DFT results

We ran ωB97M-V/SMD//B3LYP-D4 on intermediate 2 of the aqueous Ga(OH)2(H2O)-PH2 + HF reaction (Ga-P bond breaking, cluster model of GaP) (1 further explicit water, etchant at 1 mol/L, a path on which the metal first binds the new group; at this point: with the bond whole and a new group other than water on the metal) and found that its Ga-P Wiberg bond order (bond to the leaving group) is 0.64, its intrinsic atomic orbital charge on the central Ga is 1.27 e, its intrinsic atomic orbital charge on the leaving P is 0.29 e and its Ga-F Wiberg bond order (new bond) is 0.58. We ran ωB97M-V/SMD//B3LYP-D4 on TS2 (Ga(OH)2(H2O)-PH2 + HF, Ga–P cleavage, GaP cluster model, aq.) (2 further explicit waters, etchant at 1 mol/L, a path on which the metal first binds the new group; at this point: H transfer) and found that its Ga-P Wiberg bond order (bond to the leaving group) is 0.78, its intrinsic atomic orbital charge on the central Ga is 1.22 e and its intrinsic atomic orbital charge on the leaving P is 0.02 e. We ran ωB97M-V/SMD//B3LYP-D4 on the third transition state in the aqueous oxidation of the Ga-P bond of Ga(OH)2(H2O)-PH2 (a cluster model of GaP) by HO2⁻ (3 further explicit waters, etchant at 1 mol/L, multistep oxidation; at this point: Ga-O forms, Ga-P breaks and 2 H transfers) and found that its Ga-P Wiberg bond order (bond to the leaving group) is 0.54, its intrinsic atomic orbital charge on the central Ga is 1.12 e, its intrinsic atomic orbital charge on the leaving P is 0.80 e and its Ga-O Wiberg bond order (forming bond) is 0.43.